First-principles data

Within r2SCAN+rVV10, a configurationally random alloy of In0.933B0.067As (No. 216) is found to have a ΔH_mix of 47.9 meV per atom, an alloy interaction parameter of 1.538 eV per shared site, a crystal density of 5.65 g/cm³ and a V/V_Vegard − 1 of -0.2 %.

A configurationally random alloy of (Co0.25Rh0.75)2MnSn (No. 225) was studied in r2SCAN, where its ΔH_mix equals -5.2 meV per atom, its alloy interaction parameter equals -0.055 eV per shared site, its net magnetic spin moment μ_spin equals 1.27 μB per atom, its crystal density equals 9.99 g/cm³ and its V/V_Vegard − 1 equals 0.8 %.

Within r2SCAN+U, a configurationally random alloy of La0.5Y0.5VO3 (No. 14) is found to have a ΔH_mix of 18.4 meV per atom, an alloy interaction parameter of 0.368 eV per shared site, a net magnetic spin moment μ_spin of 0.00 μB per atom, a crystal density of 6.01 g/cm³ and a V/V_Vegard − 1 of 0.4 %.

A configurationally random alloy of Bi2Fe3.5Al0.5O9 (No. 55) was studied in r2SCAN+U, where its ΔH_mix equals 3.8 meV per atom, its alloy interaction parameter equals 0.131 eV per shared site, its net magnetic spin moment μ_spin equals 0.00 μB per atom, its crystal density equals 6.34 g/cm³ and its V/V_Vegard − 1 equals 0.0 %.